Calculated properties

At the r2SCAN+rVV10//rev-vdW-DF2 level, Si-terminated TiSi(210) (lattice constants b < c < a) with adsorbed SiH₄ (remark: the same calculation in rev-vdW-DF2 missed its lab check on binding energies) shows a harmonic-oscillator adsorption free energy at 10 Pa, 200 °C of -0.01 eV, a harmonic-oscillator adsorption free energy at 10 Pa, 300 °C of 0.23 eV and a harmonic-oscillator adsorption free energy at 10 Pa, 400 °C of 0.47 eV.
At the rev-vdW-DF2 level, Al(CH₂CHCH₂)I₂ on the Al/Rh-terminated (110) surface of RhAl (remark: this method missed its lab check on binding energies; some starts fell apart, so it may be short-lived) shows a harmonic-oscillator adsorption free energy at 10 Pa, 200 °C of -2.00 eV, a harmonic-oscillator adsorption free energy at 10 Pa, 300 °C of -1.70 eV and a harmonic-oscillator adsorption free energy at 10 Pa, 400 °C of -1.40 eV.
At the optB88-vdW//rev-vdW-DF2 level, HiPr-amd adsorbed on Al-terminated θ-CuAl2(001) (HiPr-amd: N,N'-diisopropylacetamidine) (remark: the same calculation in rev-vdW-DF2 missed its lab check on binding energies) shows a harmonic-oscillator adsorption free energy at 10 Pa, 200 °C of -0.36 eV, a harmonic-oscillator adsorption free energy at 10 Pa, 300 °C of -0.02 eV and a harmonic-oscillator adsorption free energy at 10 Pa, 400 °C of 0.32 eV.
At the optB88-vdW//rev-vdW-DF2 level, Mo(N(CH3)2)4 adsorbed on Mo(111) (remark: the same calculation in rev-vdW-DF2 missed its lab check on binding energies) shows a harmonic-oscillator adsorption free energy at 10 Pa, 200 °C of -1.84 eV, a harmonic-oscillator adsorption free energy at 10 Pa, 300 °C of -1.49 eV and a harmonic-oscillator adsorption free energy at 10 Pa, 400 °C of -1.14 eV.
According to r2SCAN+rVV10//rev-vdW-DF2, Co(CH₂CHCH₂)(CO)₃ on Si-terminated CoSi₂(111) (remark: the same calculation in rev-vdW-DF2 missed its lab check on binding energies; an adsorbed state has a lower form, perhaps behind a barrier) has a harmonic-oscillator adsorption free energy at 10 Pa, 200 °C of 0.70 eV, a harmonic-oscillator adsorption free energy at 10 Pa, 300 °C of 0.96 eV and a harmonic-oscillator adsorption free energy at 10 Pa, 400 °C of 1.22 eV.
At the RPBE//rev-vdW-DF2 level, AlH₂F on Al-terminated Al₃Ti(110) (remark: the same calculation in rev-vdW-DF2 missed its lab check on binding energies) shows a harmonic-oscillator adsorption free energy at 10 Pa, 200 °C of -0.10 eV, a harmonic-oscillator adsorption free energy at 10 Pa, 300 °C of 0.16 eV and a harmonic-oscillator adsorption free energy at 10 Pa, 400 °C of 0.41 eV.
At the optB88-vdW//rev-vdW-DF2 level, HCHO on Si-terminated NiSi₂(111) (remark: the same calculation in rev-vdW-DF2 missed its lab check on binding energies) shows a harmonic-oscillator adsorption free energy at 10 Pa, 200 °C of -0.22 eV, a harmonic-oscillator adsorption free energy at 10 Pa, 300 °C of 0.04 eV and a harmonic-oscillator adsorption free energy at 10 Pa, 400 °C of 0.29 eV.
According to optB88-vdW//rev-vdW-DF2, WBr₅ on tetragonal WSi₂(112) with Si termination (remark: the same calculation in rev-vdW-DF2 missed its lab check on binding energies) has a harmonic-oscillator adsorption free energy at 10 Pa, 200 °C of -1.92 eV, a harmonic-oscillator adsorption free energy at 10 Pa, 300 °C of -1.63 eV and a harmonic-oscillator adsorption free energy at 10 Pa, 400 °C of -1.34 eV.
At the rev-vdW-DF2 level, CH3I adsorbed on Ir(111) (remark: this method missed its lab check on binding energies) shows a harmonic-oscillator adsorption free energy at 10 Pa, 200 °C of 0.09 eV, a harmonic-oscillator adsorption free energy at 10 Pa, 300 °C of 0.31 eV and a harmonic-oscillator adsorption free energy at 10 Pa, 400 °C of 0.53 eV.
According to r2SCAN+rVV10//rev-vdW-DF2, C₆H₆ adsorbed on C54-TiSi₂(111) with Si termination (remark: the same calculation in rev-vdW-DF2 missed its lab check on binding energies) has a harmonic-oscillator adsorption free energy at 10 Pa, 200 °C of 0.61 eV, a harmonic-oscillator adsorption free energy at 10 Pa, 300 °C of 0.83 eV and a harmonic-oscillator adsorption free energy at 10 Pa, 400 °C of 1.04 eV.
At the RPBE//rev-vdW-DF2 level, the Al(CH₂CHCH₂)(N(CH₃)₂)2 adsorbate on the Al/Ir-terminated IrAl(110) slab (remark: the same calculation in rev-vdW-DF2 missed its lab check on binding energies) shows a harmonic-oscillator adsorption free energy at 10 Pa, 200 °C of 0.32 eV, a harmonic-oscillator adsorption free energy at 10 Pa, 300 °C of 0.68 eV and a harmonic-oscillator adsorption free energy at 10 Pa, 400 °C of 1.04 eV.
At the optB88-vdW//rev-vdW-DF2 level, C₂H₂/ScSi(010) (Sc/Si-terminated, axis convention c < a < b) (remark: the same calculation in rev-vdW-DF2 missed its lab check on binding energies; the program warned about an electronic state) shows a harmonic-oscillator adsorption free energy at 10 Pa, 200 °C of -0.80 eV, a harmonic-oscillator adsorption free energy at 10 Pa, 300 °C of -0.54 eV and a harmonic-oscillator adsorption free energy at 10 Pa, 400 °C of -0.28 eV.
At the r2SCAN+rVV10//rev-vdW-DF2 level, CF₄ on the (0001) surface of cobalt (remark: the same calculation in rev-vdW-DF2 missed its lab check on binding energies) shows a harmonic-oscillator adsorption free energy at 10 Pa, 200 °C of 0.83 eV, a harmonic-oscillator adsorption free energy at 10 Pa, 300 °C of 1.04 eV and a harmonic-oscillator adsorption free energy at 10 Pa, 400 °C of 1.23 eV.
According to rev-vdW-DF2, SiClI3 adsorbed on Si-terminated IrSi(011) (axes b < a < c) (remark: this method missed its lab check on binding energies; some starts fell apart, so it may be short-lived) has a harmonic-oscillator adsorption free energy at 10 Pa, 200 °C of 0.44 eV, a harmonic-oscillator adsorption free energy at 10 Pa, 300 °C of 0.70 eV and a harmonic-oscillator adsorption free energy at 10 Pa, 400 °C of 0.96 eV.
According to r2SCAN+rVV10//rev-vdW-DF2, (CH3)2NNH2 adsorbed on N/Ti-terminated TiN(100) (remark: the same calculation in rev-vdW-DF2 missed its lab check on binding energies) has a harmonic-oscillator adsorption free energy at 10 Pa, 200 °C of 0.08 eV, a harmonic-oscillator adsorption free energy at 10 Pa, 300 °C of 0.35 eV and a harmonic-oscillator adsorption free energy at 10 Pa, 400 °C of 0.62 eV.
According to optB88-vdW//rev-vdW-DF2, CH2CHCHCH2 adsorbed on Si-terminated tetragonal MoSi2(112) (remark: the same calculation in rev-vdW-DF2 missed its lab check on binding energies) has a harmonic-oscillator adsorption free energy at 10 Pa, 200 °C of -0.86 eV, a harmonic-oscillator adsorption free energy at 10 Pa, 300 °C of -0.57 eV and a harmonic-oscillator adsorption free energy at 10 Pa, 400 °C of -0.29 eV.
At the rev-vdW-DF2 level, CH₃Br adsorbed on the N termination of epsilon-TaN(101̄1) (remark: this method missed its lab check on binding energies) shows a harmonic-oscillator adsorption free energy at 10 Pa, 200 °C of -0.16 eV, a harmonic-oscillator adsorption free energy at 10 Pa, 300 °C of 0.07 eV and a harmonic-oscillator adsorption free energy at 10 Pa, 400 °C of 0.28 eV.
According to r2SCAN+rVV10//rev-vdW-DF2, F* on Ni/Si-terminated NiSi(111) (remark: the same calculation in rev-vdW-DF2 missed its lab check on binding energies) has a harmonic-oscillator adsorption free energy at 10 Pa, 200 °C of -4.61 eV, a harmonic-oscillator adsorption free energy at 10 Pa, 300 °C of -4.40 eV and a harmonic-oscillator adsorption free energy at 10 Pa, 400 °C of -4.19 eV.
At the optB88-vdW//rev-vdW-DF2 level, atomic I adsorbed on Al-terminated Al3Ta(110) (remark: the same calculation in rev-vdW-DF2 missed its lab check on binding energies) shows a harmonic-oscillator adsorption free energy at 10 Pa, 200 °C of -1.93 eV, a harmonic-oscillator adsorption free energy at 10 Pa, 300 °C of -1.73 eV and a harmonic-oscillator adsorption free energy at 10 Pa, 400 °C of -1.53 eV.
At the optB88-vdW//rev-vdW-DF2 level, BH2OC(CH3)(CHC(CH3)(O)) adsorbed on Rh(111) (remark: the same calculation in rev-vdW-DF2 missed its lab check on binding energies; some starts fell apart, so it may be short-lived) shows a harmonic-oscillator adsorption free energy at 10 Pa, 200 °C of -0.31 eV, a harmonic-oscillator adsorption free energy at 10 Pa, 300 °C of 0.00 eV and a harmonic-oscillator adsorption free energy at 10 Pa, 400 °C of 0.30 eV.
At the r2SCAN+rVV10//rev-vdW-DF2 level, SiI₃OH on Si-terminated Mo₃Si(110) (remark: the same calculation in rev-vdW-DF2 missed its lab check on binding energies) shows a harmonic-oscillator adsorption free energy at 10 Pa, 200 °C of -0.84 eV, a harmonic-oscillator adsorption free energy at 10 Pa, 300 °C of -0.55 eV and a harmonic-oscillator adsorption free energy at 10 Pa, 400 °C of -0.27 eV.
At the r2SCAN+rVV10//rev-vdW-DF2 level, NH3 adsorbed on Cu(111) (remark: the same calculation in rev-vdW-DF2 missed its lab check on binding energies) shows a harmonic-oscillator adsorption free energy at 10 Pa, 200 °C of 0.26 eV, a harmonic-oscillator adsorption free energy at 10 Pa, 300 °C of 0.47 eV and a harmonic-oscillator adsorption free energy at 10 Pa, 400 °C of 0.68 eV.
According to RPBE//rev-vdW-DF2, cyclo-C(CH₂CH₃)CH₂CH₂CHCHCH adsorbed on Ru(101̄5) (remark: the same calculation in rev-vdW-DF2 missed its lab check on binding energies) has a harmonic-oscillator adsorption free energy at 10 Pa, 200 °C of -0.02 eV, a harmonic-oscillator adsorption free energy at 10 Pa, 300 °C of 0.27 eV and a harmonic-oscillator adsorption free energy at 10 Pa, 400 °C of 0.56 eV.
At the rev-vdW-DF2 level, NO adsorbed on Ni(111) (remark: this method missed its lab check on binding energies) shows a harmonic-oscillator adsorption free energy at 10 Pa, 200 °C of -1.41 eV, a harmonic-oscillator adsorption free energy at 10 Pa, 300 °C of -1.16 eV and a harmonic-oscillator adsorption free energy at 10 Pa, 400 °C of -0.91 eV.
According to optB88-vdW//rev-vdW-DF2, Al(N(CH₃)₂)Cl₂ adsorbed at the (100) face of RuAl with Al termination (remark: the same calculation in rev-vdW-DF2 missed its lab check on binding energies) has a harmonic-oscillator adsorption free energy at 10 Pa, 200 °C of -1.48 eV, a harmonic-oscillator adsorption free energy at 10 Pa, 300 °C of -1.19 eV and a harmonic-oscillator adsorption free energy at 10 Pa, 400 °C of -0.89 eV.
According to optB88-vdW//rev-vdW-DF2, SiI₂ on Si-terminated MnP-type RhSi(011), axes b < a < c (remark: the same calculation in rev-vdW-DF2 missed its lab check on binding energies; some starts fell apart, so it may be short-lived) has a harmonic-oscillator adsorption free energy at 10 Pa, 200 °C of -1.62 eV, a harmonic-oscillator adsorption free energy at 10 Pa, 300 °C of -1.35 eV and a harmonic-oscillator adsorption free energy at 10 Pa, 400 °C of -1.08 eV.
According to r2SCAN+rVV10//rev-vdW-DF2, cyclopentadiene (C5H6) on the mixed Al/Ni termination of NiAl(110) (remark: the same calculation in rev-vdW-DF2 missed its lab check on binding energies) has a harmonic-oscillator adsorption free energy at 10 Pa, 200 °C of 0.41 eV, a harmonic-oscillator adsorption free energy at 10 Pa, 300 °C of 0.68 eV and a harmonic-oscillator adsorption free energy at 10 Pa, 400 °C of 0.95 eV.
According to optB88-vdW//rev-vdW-DF2, cyclo-CH₂CH₂CH₂CH₂CH₂ adsorbed on W(110) (remark: the same calculation in rev-vdW-DF2 missed its lab check on binding energies) has a harmonic-oscillator adsorption free energy at 10 Pa, 200 °C of 0.50 eV, a harmonic-oscillator adsorption free energy at 10 Pa, 300 °C of 0.74 eV and a harmonic-oscillator adsorption free energy at 10 Pa, 400 °C of 0.97 eV.
According to RPBE//rev-vdW-DF2, NbI₄ on Si-terminated NbSi₂(101̄2) (remark: the same calculation in rev-vdW-DF2 missed its lab check on binding energies; the surface itself rearranges) has a harmonic-oscillator adsorption free energy at 10 Pa, 200 °C of -0.60 eV, a harmonic-oscillator adsorption free energy at 10 Pa, 300 °C of -0.30 eV and a harmonic-oscillator adsorption free energy at 10 Pa, 400 °C of -0.01 eV.
At the optB88-vdW//rev-vdW-DF2 level, SiF₃I adspecies on the Si-terminated (011) surface of PtSi (cell axes b < a < c) (remark: the same calculation in rev-vdW-DF2 missed its lab check on binding energies) shows a harmonic-oscillator adsorption free energy at 10 Pa, 200 °C of 0.78 eV, a harmonic-oscillator adsorption free energy at 10 Pa, 300 °C of 1.02 eV and a harmonic-oscillator adsorption free energy at 10 Pa, 400 °C of 1.26 eV.
At the r2SCAN+rVV10//rev-vdW-DF2 level, AlI₃ on the Al/Co-terminated (110) surface of CoAl (remark: the same calculation in rev-vdW-DF2 missed its lab check on binding energies; an adsorbate has partly split; the slab's lower magnetic state isn't used) shows a harmonic-oscillator adsorption free energy at 10 Pa, 200 °C of -2.52 eV, a harmonic-oscillator adsorption free energy at 10 Pa, 300 °C of -2.24 eV and a harmonic-oscillator adsorption free energy at 10 Pa, 400 °C of -1.97 eV.